Relaxed structures from a DFT study of these cases:
- C on O's site with added H near the interface of amorphous Al2O3 on amorphous InGaZnO4
- C on O's site near the interface of amorphous Al2O3 on amorphous InGaZnO4

They can include metastable forms and reference structures, such as a clean host or a free molecule. Learned potentials proposed many of the starting structures, and made any amorphous part.

A periodic cell (Al52CGa20HIn20O157Zn20, charge +2, net moment 1 μB), relaxed in r2SCAN:
271
Lattice="11 0 0 0 11 0 0 0 25.6374" pbc="T T T"
O 0.286 9.887 0.25
Ga 8.291 3.684 0.253
O 7.535 9.47 0.268
In 2.507 3.876 0.475
Zn 6.888 0.236 0.749
Zn 3.514 0.529 0.668
O 5.703 7.152 0.708
Ga 5.755 5.251 1.012
O 8.95 5.289 0.996
In 9.398 9.083 1.028
In 10.935 6.108 1.074
In 3.56 7.477 1.11
O 1.392 7.684 1.148
O 5.853 3.157 1.198
O 3.874 5.26 1.427
O 8.979 2.61 1.608
Zn 10.893 2.855 1.614
O 3.387 9.796 1.604
O 0.344 0.939 1.71
O 3.067 2.178 1.666
Zn 1.494 9.62 1.835
O 0.9 4.426 2.112
O 9.676 7.512 2.447
O 5.933 0.319 2.538
O 8.779 10.43 2.642
Ga 5.849 2.167 2.689
O 6.358 5.394 2.848
Zn 8.473 5.806 2.835
Ga 10.364 0.233 3.085
O 4.241 7.607 3.119
Zn 4.322 4.752 3.307
Ga 2.801 1.996 3.452
Zn 8.829 2.852 3.502
O 0.482 9.718 3.529
In 4.343 9.844 3.473
O 1.033 6.672 3.793
O 4.549 2.805 3.927
O 9.7 4.575 3.902
Ga 10.752 7.971 3.888
Ga 0.858 4.795 3.97
O 7.085 2.257 4.095
In 6.101 7.131 4.101
O 2.974 0.344 4.172
O 1.507 2.937 4.35
O 9.935 1.437 4.364
In 7.475 10.914 4.396
Zn 2.848 7.092 4.491
O 2.961 5.143 4.591
O 6.049 9.239 4.588
O 8.039 6.737 4.853
Zn 1.686 10.155 5.093
O 3.121 8.867 5.207
Ga 5.633 2.326 5.53
Zn 0.07 2.285 5.641
O 10.562 8.056 5.68
In 9.047 4.969 5.834
O 0.422 4.75 5.937
O 5.055 6.754 5.882
O 8.8 10.163 5.864
O 6.343 0.718 6.044
In 2.543 3.899 6.208
In 8.583 8.157 6.443
O 6.178 3.954 6.467
O 4.057 2.366 6.595
In 4.714 8.69 6.579
Zn 0.289 6.544 6.662
O 1.036 10.518 6.881
C 7.396 4.163 6.992
O 1.424 2.328 7.065
O 9.783 2.16 7.203
Zn 2.753 0.821 7.32
In 9.941 0.017 7.405
Zn 5.209 5.638 7.372
O 9.388 6.344 7.451
O 6.804 8.749 7.515
O 1.71 7.352 7.601
O 4.154 10.443 7.687
O 3.581 4.68 7.924
H 7.32 4.852 7.853
Ga 1.075 9.005 8.014
In 6.295 10.909 7.999
Ga 4.3 2.869 8.44
In 8.107 2.47 8.495
O 10.268 9.016 8.53
O 4.33 7.927 8.644
O 8.277 0.239 8.715
O 5.996 1.979 8.676
In 0.29 2.881 8.754
Zn 2.863 6.47 8.809
O 3.058 1.676 9.19
O 5.964 5.823 9.179
Zn 9.439 5.712 9.309
O 10.882 0.901 9.444
In 6.42 7.917 9.43
O 9.475 3.814 9.512
Ga 3.86 9.543 9.499
O 2.024 9.654 9.452
O 1.569 4.027 9.9
O 5.67 9.98 9.93
Zn 1.678 0.411 10.052
O 8.266 7.226 10.196
Ga 9.952 8.137 10.16
O 4.585 3.452 10.303
O 10.935 6.604 10.344
Ga 4.835 5.245 10.533
In 9.281 0.305 10.692
Zn 5.936 1.935 10.665
O 7.903 1.926 10.688
O 3.283 6.383 10.683
Ga 2.779 2.971 10.919
O 9.775 9.447 11.43
O 2.044 1.431 11.589
In 1.217 5.388 11.593
O 3.548 9.318 11.639
In 9.16 3.189 11.711
Zn 7.553 6.517 12.034
Ga 4.303 7.483 12.004
O 5.462 5.912 12.114
O 6 8.377 12.147
Zn 5.342 10.269 12.097
O 5.276 1.173 12.239
O 10.971 3.752 12.282
O 2.875 4.188 12.326
O 8.067 4.739 12.444
O 10.051 1.096 12.559
Ga 0.888 1.29 12.962
Ga 9.859 8.947 13.237
Ga 2.376 9.16 13.204
O 8.376 7.792 13.359
O 0.611 8.298 13.365
Zn 4.256 4.747 13.483
O 3.233 7.411 13.456
Ga 5.975 1.962 13.72
O 0.721 5.64 13.659
O 7.829 2.24 13.782
O 1.558 10.77 13.773
Ga 6.748 8.49 13.917
O 5.851 3.781 13.955
Al 0.073 4.059 14.101
Al 7.697 4.124 14.072
O 6.388 10.269 14.093
O 0.862 2.468 14.316
Al 0.703 7.048 14.641
O 9.569 10.007 14.694
In 9.287 1.101 14.822
O 9.418 3.935 14.834
O 3.174 9.305 15.017
O 7.406 5.624 15.055
O 4.111 5.729 15.278
Al 3.657 7.571 15.306
O 5.711 7.649 15.278
O 5.328 1.458 15.402
Al 1.97 10.483 15.53
O 10.25 7.298 15.598
Al 6.21 10.951 15.712
O 3.064 3.429 15.756
O 2.005 6.844 15.76
Al 5.786 5.766 15.862
O 0.679 4.295 16.013
Al 8.686 6.518 15.966
Al 1.389 2.538 16.053
Al 2.448 5.089 16.055
Al 9.868 9.018 16.222
O 7.839 0.358 16.266
O 2.238 1.017 16.262
O 8.181 8.245 16.332
O 0.571 9.67 16.314
Al 4.587 2.794 16.39
O 10.499 1.924 16.456
Al 9.778 3.623 16.662
O 5.717 4.146 16.749
O 5.561 9.767 16.823
Al 6.533 8.232 16.975
O 8.051 2.879 17.237
O 8.921 5.212 17.18
O 3.95 7.702 17.286
O 6.596 6.407 17.42
Al 7.251 4.408 17.61
O 2.787 10.224 17.715
Al 7.884 1.225 17.799
O 2.519 5.232 17.827
O 4.281 1.987 17.915
Al 4.216 9.334 17.866
O 1.531 2.603 18.02
Al 1.063 9.628 18.02
Al 2.644 1.084 18.116
Al 2.723 6.902 18.319
O 10.14 9.129 18.369
O 10.321 3.552 18.474
Al 10.882 1.82 18.63
Al 1.162 4.328 18.632
O 1.37 7.998 18.56
O 6.472 0.583 18.655
O 6.765 8.529 18.741
O 0.861 0.219 18.797
O 9.317 0.858 18.756
O 0.13 5.779 18.869
Al 9.458 5.085 19.194
Al 7.209 6.809 19.178
Al 10.701 7.468 19.241
O 7.465 4.783 19.333
O 8.953 6.877 19.334
Al 5.101 1.561 19.462
O 4.565 9.37 19.649
Al 9.477 10.311 19.592
Al 6.386 10.006 19.798
O 3.333 0.934 19.882
O 3.454 6.757 19.931
O 1.891 4.245 20.326
O 0.452 1.921 20.422
O 5.953 6.419 20.386
O 5.968 2.839 20.456
O 8.008 10.198 20.499
Al 0.982 0.2 20.683
Al 4.84 7.791 20.747
Al 6.151 4.649 20.791
O 2.1 9.775 20.848
O 5.564 0.387 20.885
O 9.764 4.727 20.917
Al 3.771 10.523 20.937
Al 2.95 5.488 21.049
O 0.111 7.505 20.974
O 10.469 10.321 21.016
Al 1.304 3.001 21.456
O 6.195 8.815 21.48
O 4.372 4.598 21.666
Al 6.574 1.686 21.806
Al 0.043 5.8 21.785
Al 1.678 8.175 21.753
O 3.611 8.199 22.029
O 1.805 6.276 22.139
Al 7.606 9.63 22.125
O 8.25 2.328 22.219
O 7.197 4.847 22.3
Al 8.883 4.168 22.363
O 0.984 0.469 22.506
O 2.683 2.46 22.509
O 0.405 3.954 22.604
Al 10.618 10.216 22.825
O 3.873 10.93 22.767
Al 4.129 3.379 22.934
O 7.012 0.112 23.029
O 9.068 9.064 22.971
O 5.587 2.384 23.143
O 9.787 5.929 23.081
Al 2.456 0.843 23.29
O 0.79 8.859 23.266
Al 6.593 5.744 23.703
O 5.035 6.422 23.697
Al 9.276 7.45 23.747
Al 4.143 7.886 23.653
Al 5.358 10.811 23.749
Al 8.65 1.642 23.827
O 9.987 0.494 24.169
O 9.3 3.501 24.18
O 7.586 7.149 24.222
Al 0.081 3.911 24.295
O 5.353 9.107 24.272
O 4.046 3.46 24.716
O 2.834 8.013 24.799
O 2.129 0.525 24.956
Al 5.696 2.597 25.035
Al 1.049 8.382 25.001
O 6.675 4.563 25.081
O 7.483 1.919 25.162
O 1.013 5.127 25.156
O 10.278 7.657 25.204
Al 6.542 8.195 25.218
O 5.192 0.768 25.268
O 0.568 2.565 25.339
Al 0.415 0.721 25.478

A periodic cell (Al52CGa20HIn20O157Zn20, charge +3), relaxed in r2SCAN:
271
Lattice="11 0 0 0 11 0 0 0 25.6374" pbc="T T T"
Ga 8.301 3.664 0.208
O 7.538 9.462 0.277
O 0.286 9.895 0.265
In 2.507 3.866 0.448
Zn 3.509 0.512 0.647
Zn 6.875 0.225 0.721
O 5.71 7.153 0.712
O 8.993 5.273 0.912
Ga 5.76 5.25 0.997
In 10.957 6.11 1.044
In 9.402 9.082 1.028
In 3.57 7.48 1.103
O 1.401 7.684 1.149
O 5.839 3.158 1.186
O 3.881 5.256 1.419
O 3.063 2.168 1.644
O 8.958 2.617 1.608
Zn 10.87 2.873 1.602
O 3.377 9.791 1.607
O 0.34 0.957 1.725
Zn 1.484 9.609 1.846
O 0.915 4.428 2.1
O 9.662 7.498 2.446
O 5.921 0.296 2.524
Ga 5.835 2.145 2.652
Zn 8.464 5.781 2.717
O 8.787 10.425 2.668
O 6.404 5.406 2.833
Ga 10.364 0.252 3.099
O 4.252 7.596 3.125
Zn 4.293 4.746 3.279
Ga 2.762 1.983 3.417
Zn 8.794 2.85 3.498
O 0.469 9.72 3.542
In 4.344 9.841 3.461
O 9.674 4.59 3.834
O 1.027 6.691 3.801
O 4.526 2.794 3.893
Ga 0.892 4.813 3.942
Ga 10.723 7.972 3.896
O 7.052 2.217 4.086
In 6.115 7.126 4.104
O 2.985 0.355 4.181
O 9.926 1.461 4.385
O 1.514 2.949 4.356
In 7.476 10.89 4.383
Zn 2.841 7.11 4.481
O 2.958 5.156 4.587
O 6.038 9.234 4.6
O 8.039 6.826 4.906
Zn 1.688 10.164 5.082
O 3.121 8.875 5.211
Ga 5.546 2.214 5.446
Zn 0.031 2.371 5.639
In 9.081 5.093 5.737
O 10.557 8.053 5.698
O 0.395 4.762 5.9
O 5.083 6.753 5.91
O 8.795 10.197 5.892
O 6.295 0.663 6.029
In 2.545 3.909 6.202
O 6.232 3.851 6.451
In 8.601 8.198 6.519
O 4.05 2.367 6.589
In 4.741 8.725 6.554
Zn 0.289 6.543 6.685
C 7.342 4.289 6.784
O 1.028 10.554 6.872
O 1.366 2.37 7.078
O 9.645 2.28 7.208
Zn 2.733 0.839 7.322
In 9.941 0.086 7.389
Zn 5.126 5.881 7.547
O 9.378 6.32 7.472
O 1.706 7.364 7.61
O 6.809 8.763 7.572
O 4.146 10.448 7.688
H 7.356 4.638 7.856
O 3.61 4.693 7.911
Ga 1.061 9.027 7.989
In 6.29 10.913 8.005
Ga 4.318 2.909 8.429
O 10.259 9.024 8.521
O 4.347 7.907 8.64
O 8.285 0.205 8.74
O 6.051 2.034 8.661
In 8.138 2.388 8.689
In 0.261 2.949 8.773
Zn 2.77 6.49 8.884
O 3.08 1.702 9.168
O 6.023 5.839 9.249
Zn 9.398 5.709 9.342
O 10.858 0.939 9.395
O 2.014 9.671 9.431
In 6.438 7.971 9.525
Ga 3.852 9.536 9.491
O 9.431 3.811 9.58
O 1.582 4.062 9.892
O 5.646 10.028 9.934
Zn 1.671 0.437 10.009
O 8.296 7.237 10.221
Ga 9.992 8.125 10.155
O 4.6 3.456 10.299
O 10.969 6.587 10.313
Ga 4.864 5.241 10.582
In 9.321 0.259 10.712
Zn 5.902 1.913 10.678
O 3.312 6.375 10.697
O 7.886 1.844 10.777
Ga 2.783 2.985 10.912
O 9.839 9.423 11.439
O 2.015 1.448 11.551
In 1.203 5.381 11.62
O 3.544 9.307 11.631
In 9.142 3.103 11.84
Ga 4.312 7.482 12.016
Zn 7.584 6.493 12.057
O 6.015 8.382 12.096
Zn 5.312 10.275 12.125
O 5.471 5.914 12.161
O 5.235 1.181 12.256
O 10.964 3.75 12.291
O 2.885 4.189 12.321
O 8.055 4.711 12.451
O 10.073 1.081 12.557
Ga 0.913 1.285 12.97
Ga 2.378 9.148 13.212
O 8.378 7.799 13.348
Ga 9.874 8.937 13.257
O 0.62 8.288 13.38
Zn 4.248 4.739 13.513
O 3.239 7.406 13.46
Ga 5.974 1.961 13.725
O 0.719 5.639 13.671
O 7.84 2.231 13.771
O 1.578 10.768 13.771
Ga 6.75 8.485 13.906
O 5.854 3.774 13.971
Al 0.079 4.057 14.119
Al 7.689 4.13 14.094
O 6.368 10.261 14.076
O 0.873 2.465 14.316
Al 0.702 7.044 14.663
O 9.571 10.004 14.703
O 9.416 3.918 14.835
In 9.29 1.091 14.852
O 3.186 9.301 15.014
O 7.411 5.634 15.055
O 4.117 5.729 15.286
Al 3.664 7.57 15.314
O 5.714 7.65 15.267
O 5.33 1.454 15.401
Al 1.986 10.478 15.539
O 10.245 7.295 15.609
O 3.071 3.431 15.749
Al 6.2 10.942 15.705
O 2.012 6.842 15.768
Al 5.791 5.769 15.87
O 0.681 4.292 16.009
Al 8.679 6.522 15.99
Al 1.397 2.536 16.056
Al 2.454 5.088 16.062
Al 9.872 9.017 16.243
O 7.828 0.351 16.262
O 2.248 1.018 16.258
O 8.18 8.253 16.331
O 0.58 9.664 16.308
Al 4.591 2.794 16.391
O 10.505 1.92 16.456
Al 9.778 3.616 16.669
O 5.723 4.147 16.75
O 5.559 9.763 16.819
Al 6.536 8.236 16.978
O 8.051 2.867 17.233
O 8.919 5.201 17.181
O 3.958 7.698 17.287
O 6.606 6.413 17.416
Al 7.253 4.395 17.618
O 2.79 10.219 17.701
Al 7.878 1.215 17.802
O 2.523 5.227 17.831
O 4.281 1.986 17.911
Al 4.219 9.331 17.87
O 1.533 2.601 18.015
Al 1.068 9.623 18.016
Al 2.646 1.081 18.114
Al 2.728 6.897 18.321
O 10.14 9.124 18.353
O 10.321 3.544 18.475
Al 10.883 1.814 18.631
Al 1.167 4.323 18.637
O 1.373 7.994 18.559
O 6.467 0.577 18.657
O 9.318 0.848 18.746
O 6.768 8.53 18.743
O 0.866 0.214 18.79
O 0.133 5.771 18.867
Al 9.461 5.081 19.198
Al 7.214 6.811 19.179
Al 10.707 7.46 19.241
O 7.467 4.782 19.334
O 8.958 6.875 19.326
Al 5.096 1.557 19.459
Al 9.478 10.302 19.585
O 4.568 9.369 19.651
Al 6.388 10.005 19.803
O 3.337 0.925 19.877
O 3.46 6.755 19.932
O 1.9 4.239 20.324
O 0.454 1.915 20.416
O 5.961 2.842 20.443
O 5.959 6.422 20.388
O 8.011 10.196 20.497
Al 0.983 0.193 20.678
Al 4.843 7.79 20.748
Al 6.15 4.651 20.788
O 2.101 9.77 20.844
O 5.569 0.387 20.892
O 9.764 4.724 20.92
Al 3.769 10.516 20.937
Al 2.953 5.486 21.049
O 0.113 7.498 20.975
O 10.472 10.31 21.006
Al 1.309 2.993 21.451
O 6.197 8.82 21.485
O 4.378 4.601 21.666
Al 6.572 1.694 21.784
Al 0.049 5.791 21.79
Al 1.681 8.169 21.751
O 3.615 8.2 22.027
O 1.811 6.275 22.139
Al 7.617 9.624 22.123
O 8.246 2.315 22.194
O 7.197 4.838 22.296
Al 8.878 4.144 22.353
O 0.981 0.466 22.499
O 2.687 2.449 22.5
O 0.418 3.952 22.596
Al 10.621 10.209 22.817
O 3.873 10.924 22.765
Al 4.131 3.371 22.921
O 7.043 0.115 23.041
O 9.076 9.054 22.966
O 5.588 2.371 23.133
O 9.805 5.919 23.095
Al 2.453 0.836 23.283
O 0.798 8.861 23.265
Al 6.6 5.743 23.695
O 5.046 6.433 23.708
Al 9.287 7.442 23.747
Al 4.15 7.894 23.65
Al 5.367 10.815 23.734
Al 8.615 1.587 23.794
O 9.981 0.478 24.165
O 9.296 3.48 24.151
O 7.596 7.144 24.222
Al 0.071 3.912 24.28
O 5.363 9.114 24.27
O 4.051 3.459 24.703
O 2.843 8.026 24.801
O 2.116 0.527 24.95
Al 5.694 2.597 25.021
Al 1.058 8.395 24.998
O 6.677 4.556 25.073
O 1.028 5.119 25.138
O 7.479 1.911 25.152
O 10.29 7.667 25.203
Al 6.547 8.19 25.21
O 5.189 0.766 25.26
O 0.551 2.569 25.34
Al 0.404 0.726 25.477

A periodic cell (Al52CGa20HIn20O157Zn20, charge +1), relaxed in r2SCAN:
271
Lattice="11 0 0 0 11 0 0 0 25.6374" pbc="T T T"
O 7.544 9.502 0.222
O 0.306 9.914 0.241
Ga 8.307 3.728 0.302
In 2.533 3.903 0.479
Zn 3.566 0.539 0.711
O 5.71 7.178 0.686
Zn 6.983 0.292 0.75
Ga 5.782 5.292 1.024
In 9.402 9.119 0.994
O 8.962 5.322 1.075
In 3.584 7.502 1.09
O 1.405 7.709 1.148
O 5.893 3.239 1.174
In 10.951 6.143 1.171
O 3.892 5.289 1.406
O 9.04 2.648 1.645
Zn 10.944 2.9 1.612
O 3.37 9.8 1.635
O 0.395 0.981 1.724
O 3.103 2.204 1.672
Zn 1.471 9.626 1.85
O 0.956 4.443 2.134
O 8.754 10.635 2.422
O 5.917 0.429 2.454
O 9.573 7.603 2.48
Ga 5.867 2.267 2.673
O 6.346 5.467 2.884
Zn 8.44 5.867 2.909
Ga 10.335 0.31 3.047
O 4.19 7.544 3.12
Zn 4.333 4.832 3.311
Ga 2.846 2.036 3.465
O 0.363 9.74 3.49
In 4.246 9.791 3.543
Zn 8.887 2.899 3.554
O 0.856 6.69 3.689
O 4.564 2.874 3.91
O 7.129 2.358 4.026
O 9.77 4.602 3.966
Ga 0.879 4.82 4.004
Ga 10.606 8.022 3.963
In 7.331 10.871 4.101
O 2.937 0.366 4.176
Zn 2.664 7.106 4.253
In 6.037 7.147 4.259
O 6.067 9.22 4.284
O 1.55 2.974 4.358
O 10.029 1.404 4.492
O 2.936 5.2 4.574
O 8.028 6.766 4.913
Zn 1.571 10.22 5.014
O 2.893 8.827 5.088
O 8.702 9.979 5.439
Ga 5.681 2.401 5.522
Zn 0.216 2.604 5.71
O 6.387 0.73 5.823
O 10.588 8.09 5.774
In 9.004 4.989 5.885
O 0.579 4.845 5.983
O 4.96 6.83 6.045
In 2.692 3.988 6.285
O 6.17 4.027 6.334
In 9.716 0.379 6.523
O 4.079 2.295 6.538
In 8.595 8.158 6.566
O 0.802 10.7 6.724
Zn 0.383 6.597 6.788
In 3.827 8.309 6.901
C 7.406 4.13 7.034
Zn 2.766 0.868 7.106
O 9.888 2.391 7.115
O 1.553 2.445 7.197
O 4.095 10.356 7.325
Zn 5.24 5.545 7.41
O 9.499 6.358 7.525
O 1.754 7.715 7.614
H 7.31 4.996 7.717
O 6.967 8.732 7.737
In 6.299 10.783 7.658
O 3.749 4.471 8.02
Ga 0.804 9.318 7.96
O 8.347 0.347 8.144
In 8.037 2.532 8.399
Ga 4.32 2.692 8.508
O 5.968 1.812 8.595
O 10.106 9.089 8.66
In 0.268 2.931 8.809
O 4.202 8.256 9.012
O 3.292 1.111 9.138
Zn 8.954 5.563 9.216
O 5.909 5.98 9.205
Ga 3.87 10.162 9.262
O 1.956 9.697 9.403
O 10.953 1.034 9.599
O 9.435 3.789 9.579
Zn 2.249 7.554 9.587
In 6.302 8.064 9.624
O 5.696 10.328 9.801
O 1.653 3.842 10.032
In 9.294 10.943 10.022
Zn 1.652 0.45 10.185
O 8.319 7.089 10.244
Ga 9.996 7.967 10.182
O 4.516 3.385 10.337
O 0.429 6.861 10.33
Ga 4.693 5.237 10.391
Zn 6.06 1.28 10.499
O 8.026 1.561 10.518
O 3.203 6.388 10.766
Ga 2.876 2.969 11.189
O 9.747 9.399 11.344
In 1.19 5.288 11.601
O 2.192 1.373 11.735
In 9.151 2.819 11.746
O 3.411 9.356 11.797
O 5.92 8.45 11.949
O 5.447 5.912 12.007
Zn 7.537 6.299 12.013
Ga 4.236 7.5 11.97
O 5.231 1.206 12.206
O 10.916 3.669 12.261
O 8.121 4.545 12.384
Zn 5.044 10.309 12.36
O 2.859 4.226 12.504
O 10.097 1.041 12.752
Ga 0.918 1.252 13.043
Ga 9.811 8.957 13.146
O 8.32 7.755 13.235
Ga 2.309 9.122 13.307
O 0.561 8.27 13.39
Zn 4.34 4.883 13.456
O 3.272 7.36 13.499
O 0.604 5.602 13.636
Ga 5.931 2.026 13.66
O 7.79 2.181 13.722
Ga 6.703 8.436 13.779
O 1.527 10.738 13.899
O 5.874 3.829 13.994
Al 7.745 4.064 14.046
Al 0.051 3.991 14.057
O 6.263 10.192 14.05
O 0.983 2.509 14.33
Al 0.663 6.986 14.634
O 9.508 9.938 14.642
In 9.306 1.07 14.79
O 9.428 3.799 14.84
O 7.469 5.588 15.025
O 3.145 9.249 15.087
O 5.747 7.615 15.224
O 4.138 5.705 15.336
Al 3.661 7.521 15.322
O 5.318 1.451 15.351
O 10.228 7.242 15.607
Al 1.968 10.444 15.635
O 1.99 6.788 15.733
Al 6.184 10.933 15.658
O 3.079 3.411 15.82
Al 5.837 5.704 15.832
Al 8.663 6.491 16.03
Al 1.415 2.524 16.076
O 0.669 4.27 16.077
Al 2.455 5.059 16.079
Al 9.857 8.974 16.116
O 7.819 0.326 16.214
O 2.261 1.003 16.303
Al 4.605 2.764 16.397
O 8.202 8.237 16.366
O 0.51 9.659 16.37
O 10.54 1.874 16.47
Al 9.825 3.576 16.665
O 5.757 4.103 16.759
O 5.548 9.755 16.794
Al 6.53 8.224 16.938
O 8.083 2.811 17.242
O 8.933 5.15 17.188
O 3.968 7.674 17.291
O 6.645 6.394 17.373
Al 7.286 4.325 17.619
O 2.756 10.177 17.71
Al 7.904 1.155 17.774
O 4.313 1.941 17.92
O 2.529 5.22 17.851
Al 4.212 9.317 17.855
Al 2.652 1.063 18.141
O 1.549 2.584 18.058
Al 1.017 9.592 18.08
Al 2.745 6.883 18.334
O 10.328 3.518 18.497
O 10.187 9.098 18.52
Al 10.894 1.792 18.639
Al 1.165 4.31 18.637
O 1.387 7.958 18.576
O 6.495 0.538 18.655
O 6.755 8.507 18.719
O 0.879 0.208 18.834
O 9.33 0.814 18.754
O 0.13 5.753 18.895
Al 7.213 6.79 19.147
Al 9.466 5.051 19.208
O 7.472 4.745 19.33
O 8.951 6.839 19.33
Al 10.703 7.444 19.27
Al 5.128 1.525 19.469
O 4.568 9.354 19.644
Al 9.491 10.3 19.648
Al 6.397 9.978 19.794
O 3.351 0.907 19.892
O 3.474 6.745 19.945
O 1.897 4.243 20.34
O 5.963 6.398 20.359
O 0.457 1.92 20.452
O 5.99 2.811 20.465
O 8.008 10.175 20.518
Al 0.988 0.205 20.72
Al 4.856 7.773 20.743
Al 6.165 4.631 20.782
O 5.58 0.361 20.888
O 9.775 4.714 20.94
O 2.09 9.77 20.862
O 0.109 7.49 21.003
Al 3.777 10.494 20.952
Al 2.962 5.48 21.056
O 10.463 10.363 21.079
Al 1.316 3.004 21.474
O 6.209 8.783 21.481
O 4.39 4.588 21.655
Al 6.596 1.664 21.824
Al 0.062 5.788 21.802
Al 1.677 8.174 21.767
O 3.623 8.225 22.018
O 1.83 6.282 22.15
Al 7.604 9.62 22.144
O 8.268 2.338 22.25
O 7.203 4.857 22.295
Al 8.883 4.182 22.381
O 1.012 0.471 22.546
O 2.704 2.464 22.516
O 0.444 3.98 22.628
O 3.887 10.936 22.775
Al 4.152 3.383 22.932
Al 10.627 10.236 22.868
O 7.003 0.106 23.028
O 9.076 9.08 23
O 5.612 2.395 23.147
O 9.801 5.933 23.098
Al 2.486 0.857 23.315
O 0.79 8.857 23.28
Al 4.153 7.9 23.641
Al 6.604 5.767 23.693
O 5.042 6.434 23.661
Al 9.294 7.46 23.761
Al 5.365 10.826 23.769
Al 8.704 1.704 23.864
O 10.011 0.527 24.2
O 9.324 3.531 24.207
O 7.593 7.173 24.207
Al 0.101 3.962 24.318
O 5.35 9.118 24.271
O 4.07 3.487 24.71
O 2.843 8.021 24.789
O 2.174 0.552 24.986
Al 5.717 2.622 25.033
Al 1.058 8.384 25.012
O 6.722 4.614 25.078
O 7.516 1.956 25.184
O 1.008 5.173 25.201
O 10.285 7.665 25.227
Al 6.554 8.221 25.208
O 5.214 0.801 25.27
O 0.605 2.598 25.336
Al 0.459 0.751 25.494
